Task: estimate the r²SCAN result for ordered AgAl0.5Ga0.5Se2 [I-4] (+1.6% biaxial strain in the (001) plane).
Answer: strain perpendicular to the (001) plane -2.455 %